DFT results

formula	case	method	remark	result
bilayer of H-MoSTe (Te-Mo-S from the bottom) on WSe2 in AbA BcB stacking	stacking sequence read from the bottom up, capital letters denote anions, lattice-matched by strain	r²SCAN+rVV10	not checked against measurements	spacing of the atomic planes bounding the van der Waals gap 3.521 Å; change in electrostatic potential from the bottom vacuum to the top vacuum -1486.2 mV; interlayer shear mode (SM) frequency for rigid layers 13.3 cm-1; rigid-layer breathing mode frequency 25.7 cm-1; net electron gain of the top layer from the bottom layer -1.96 ×10¹² cm⁻²
AbC AcB-stacked antiparallel bilayer ZrSe$_2$	with +2% biaxial strain applied, stacking notation starts at the bottom, capitals mark anions	rev-vdW-DF2	not checked against measurements; sensitive to the choice of valence shells	spacing of the atomic planes bounding the van der Waals gap 3.071 Å
AbbA BccB stacking configuration of a parallel InSe bilayer	with -4% biaxial strain applied, stacking notation starts at the bottom, capitals mark anions	optB86b-vdW	not checked against measurements; sensitive to the choice of valence shells	spacing of the atomic planes bounding the van der Waals gap 3.088 Å
antiparallel bilayer of MoSe2 in AbA CbC stacking	site order: bottom to top, uppercase = anion	r²SCAN+rVV10	-	spacing of the atomic planes bounding the van der Waals gap 3.350 Å; interlayer shear mode (SM) frequency for rigid layers 12.0 cm-1; rigid-layer breathing mode frequency 26.2 cm-1
bilayer of α-In2Se3-type Ga2Se3 (fourfold side down) in AbBcA BcCaB stacking	site order: bottom to top, uppercase = anion	r²SCAN+rVV10	-	spacing of the atomic planes bounding the van der Waals gap 3.229 Å; rigid-layer breathing mode frequency 22.0 cm-1
2L Ga$_2$S$_3$ (α-In$_2$Se$_3$ type, fourfold sides outward, AbBcA BaCcB)	site order: bottom to top, uppercase = anion	optB86b-vdW	not checked against measurements; sensitive to the choice of valence shells	spacing of the atomic planes bounding the van der Waals gap 3.072 Å
bilayer of WSSe (S-W-Se from the bottom) on MoSSe (Se-Mo-S from the bottom) in AbA BaB stacking	stacking sequence read from the bottom up, capital letters denote anions, lattice-matched by strain	DFT-LDA	not checked against measurements	spacing of the atomic planes bounding the van der Waals gap 2.926 Å; change in electrostatic potential from the bottom vacuum to the top vacuum 22.5 mV; interlayer shear mode (SM) frequency for rigid layers 19.1 cm-1; rigid-layer breathing mode frequency 33.2 cm-1
vdW heterojunction of 1L SnS$_2$ on 1L H-MoTe$_2$ with antiparallel AbA-BaC stacking order	stacking sequence read from the bottom up, capital letters denote anions, lattice-matched by strain	rev-vdW-DF2	not checked against measurements; rough, as the gap is nearly or fully closed; sensitive to the choice of valence shells	spacing of the atomic planes bounding the van der Waals gap 3.122 Å